Task: estimate the GGA-PBEsol result for S substituting for Se (6-fold site) in ScAgSe2 (space group R3m) (1 in 14).
Answer: substitution energy E_sub -0.34 eV

Q: What does MACE-MPA-0 (machine-learned potential) give for Si substituting for Ag in L12 Pt3Ag (space group Pm-3m) (1 in 8)?
A: The substitution energy E_sub is -1.73 eV.

Q: What does r²SCAN+rVV10 give for Cl substituting for Te (ClTe) (site 1 of 3) in trigonal NbW₃S₅Te₃ (space group #156) (site fraction 1/12) (remark: doubtful: the cells may differ in a second way, such as a distortion that only some of them made, so their differences needn't come from the stated change)?
A: The substitution energy E_sub is -0.66 eV.

Task: estimate the r²SCAN result for In substituting for Tl in TlPO4 (space group Cmcm) (1 in 6).
Answer: substitution energy E_sub -2.94 eV

Q: What does r²SCAN give for Zn substituting for Pt (ZnPt) in tetragonal CaPtIn₅ (space group #123) (site fraction 1/4)?
A: The substitution energy E_sub is 2.08 eV.

Q: What does vdW-DF2 give for a substitutional Te dopant (TeSi) in hexagonal diamond silicon (site fraction 1/72) (remark: doubtful: it includes the strain energy of another functional's geometry)?
A: The substitution energy E_sub is 2.52 eV.

Task: estimate the PET-MAD-S 1.6 (machine-learned potential) result for Cd substituting for Mg (CdMg) (13-fold site) in rhombohedral Mg₂Hf₂Pt₃ (space group #160) (site fraction 1/8).
Answer: substitution energy E_sub 0.70 eV

Task: estimate the r²SCAN result for Ge substituting for Ga in AgGaSTe (space group Cc) (1 in 8).
Answer: substitution energy E_sub 1.86 eV

Q: What does r²SCAN+SOC give for Ge substituting for Si (next to 1 Si, 5 Ti and 3 Zr) in Zr2Ti3Si4 (space group P21/c) (1 in 16) (remark: doubtful: it includes the strain energy of another functional's geometry)?
A: The substitution energy E_sub is 0.23 eV.

Q: What does HSE06 give for Hg substituting for Zn in MgPd9Zn2 (space group P4/mmm) (1 in 8) (remark: doubtful: it includes the strain energy of another functional's geometry)?
A: The substitution energy E_sub is 0.72 eV.

Task: estimate the r²SCAN+SOC result for Cd substituting for Nb in A15 Nb3Al (space group Pm-3n) (1 in 24) (remark: doubtful: it includes the strain energy of another functional's geometry).
Answer: substitution energy E_sub 0.31 eV

Q: What does BLYP give for Ga substituting for Si (4-fold site) in Sr2Cu4ZnSi3 (space group C222) (1 in 9) (remark: doubtful: it includes the strain energy of another functional's geometry)?
A: The substitution energy E_sub is -0.27 eV.

Q: What does HSE06 give for Sn substituting for S (SnS) (site 1 of 3) in orthorhombic GeS₂ (germanium disulfide) (space group #43) (site fraction 1/24)?
A: The substitution energy E_sub is 1.42 eV.

Task: estimate the mBEEF result for Bi substituting for Sn (BiSn) (next to 2 Si and 2 Sn) in monoclinic Sn₄Ge₃Si₅ (space group #6) (site fraction 1/8) (remark: doubtful: it includes the strain energy of another functional's geometry).
Answer: substitution energy E_sub 0.86 eV

Q: What does PET-OMAD-S (machine-learned potential) give for Y substituting for Sc (YSc) (site 3 of 3) in monoclinic Sc₅S₆ (space group #12) (site fraction 1/15)?
A: The substitution energy E_sub is -0.12 eV.

Task: estimate the r²SCAN+SOC result for Sn substituting for Al (SnAl) (site 2 of 3) in orthorhombic La₂Au₃AgAl₄ (space group #21) (site fraction 1/12).
Answer: substitution energy E_sub 0.43 eV

Task: estimate the r²SCAN result for Ge substituting for Si (GeSi) in cubic Co₇Si (space group #225) (site fraction 1/4) (remark: doubtful).
Answer: substitution energy E_sub 0.82 eV

Task: estimate the GGA-PBEsol result for Si substituting for C (SiC) in tetragonal Sc₂RuAgC (space group #123) (site fraction 1/6).
Answer: substitution energy E_sub 2.91 eV

Q: What does LDA give for Y substituting for Sr in tetragonal SrTiO3 (space group I4/mcm) (1 in 8) (remark: doubtful: it includes the strain energy of another functional's geometry)?
A: The substitution energy E_sub is -0.62 eV.

Q: What does r²SCAN give for Ga substituting for Al (GaAl) (4-fold site) in monoclinic ScNiAl₄ (space group #11) (site fraction 1/16)?
A: The substitution energy E_sub is 0.11 eV.

Task: estimate the PET-OMAD-S (machine-learned potential) result for Cd substituting for Bi (CdBi) in monoclinic ScTl₂BiS₄ (space group #10) (site fraction 1/4).
Answer: substitution energy E_sub 0.16 eV

Q: What does r²SCAN+rVV10 give for P substituting for S (PS) (site 3 of 3) in monoclinic Sn₄S₃Se₃Te₂ (space group #6) (site fraction 1/6)?
A: The substitution energy E_sub is 1.36 eV.

Q: What does AM05 give for Ge substituting for B (GeB) in tetragonal Li₂AlBS₄ (space group #82) (site fraction 1/8) (remark: doubtful: it includes the strain energy of another functional's geometry)?
A: The substitution energy E_sub is 1.45 eV.

Task: estimate the MACE-MPA-0 (machine-learned potential) result for Ba substituting for Ca (BaCa) in tetragonal Ca₂CoC (space group #122) (site fraction 1/12).
Answer: substitution energy E_sub 0.55 eV

Q: What does PET-OMat-S (machine-learned potential) give for Ba substituting for K in Cs2KRhF6 (space group Fm-3m) (1 in 4)?
A: The substitution energy E_sub is -1.69 eV.

Q: What does r²SCAN give for Cd substituting for Ca (CdCa) in tetragonal SrCaRh₂Ge₂ (space group #99) (site fraction 1/4)?
A: The substitution energy E_sub is 1.14 eV.

Task: estimate the PET-OMat-S (machine-learned potential) result for In substituting for Sn (InSn) (site 2 of 4) in trigonal Pb₂Sn₄Se₅Te (space group #156) (site fraction 1/12).
Answer: substitution energy E_sub 0.04 eV

Q: What does LDA give for Mo substituting for Sc (14-fold site) in Sc5Ge3 (space group Fmmm) (1 in 20) (remark: doubtful: it includes the strain energy of another functional's geometry)?
A: The substitution energy E_sub is 0.76 eV.

Task: estimate the GGA-PBEsol result for I substituting for Te (ITe) (5-fold site) in triclinic Ge₂SbTe₄ (space group #2) (site fraction 1/20).
Answer: substitution energy E_sub -0.58 eV

Q: What does MACE-MPA-0 (machine-learned potential) give for P substituting for O in Mg3ZnO4 (space group P-43m) (1 in 16)?
A: The substitution energy E_sub is 6.29 eV.

Task: estimate the LDA result for Ga substituting for Cd in chalcopyrite CdSnP2 (space group I-42d) (1 in 8).
Answer: substitution energy E_sub 0.15 eV

Q: What does r²SCAN give for Mg substituting for Lu (MgLu) (site 2 of 2) in monoclinic Lu₂ZnO₄ (space group #12) (site fraction 1/8) (remark: doubtful: it includes the strain energy of another functional's geometry)?
A: The substitution energy E_sub is 5.14 eV.